Calculated properties

B/P co-doped amorphous silica (3 B and 2 P per 14 Si, Si28B6P4O75 supercell), reaction P-O + HF → P-F + H-O of one molecule with one P-O bond, at a single typical bond 1.56 Å long, where the attacked phosphorus has 4 P–O bonds and the leaving oxygen has 1 O–P and 1 O–Si bonds 134° apart by r2SCAN on r2SCAN+rVV10 geometries (remark: not checked against measurements; the glass is a bond-switching model) → E(pre-reaction complex) − E(empty glass) − E(free molecule) -0.45 eV
an isolated pair of neutral Ne and Ti atoms, lowest electronic state found, relative to the separate atoms by scalar-relativistic Hartree-Fock (remark: not checked against measurements) → potential energy of interaction with the atoms 0.125 Å apart 10911.6 eV, potential energy of interaction with the atoms 0.15 Å apart 7955.4 eV, potential energy of interaction with the atoms 0.2 Å apart 4577.8 eV, potential energy of interaction with the atoms 0.25 Å apart 2855.5 eV, potential energy of interaction with the atoms 0.3 Å apart 1910.7 eV, potential energy of interaction with the atoms 0.35 Å apart 1354.6 eV
an isolated pair of neutral He and Ba atoms, lowest electronic state found, relative to the separate atoms by scalar-relativistic MP2 (remark: not checked against measurements) → potential energy of interaction with the atoms 0.35 Å apart 673.9 eV, potential energy of interaction with the atoms 0.4 Å apart 490.1 eV, potential energy of interaction with the atoms 0.45 Å apart 368.5 eV, potential energy of interaction with the atoms 0.5 Å apart 283.5 eV, potential energy of interaction with the atoms 0.6 Å apart 173.5 eV, potential energy of interaction with the atoms 0.7 Å apart 109.4 eV
amorphous mixed oxide of indium, gallium and zinc in the atomic proportions 1:1:2, In atom (bonded to 5 O at 2.07 to 2.24 Å), quenched sample no. 3, free of defects by r2SCAN meta-GGA (remark: such values missed their lab check, which had only other elements; a learned potential made the glass) → indium-115 quadrupolar coupling C_Q -217 MHz, EFG tensor asymmetry 0.79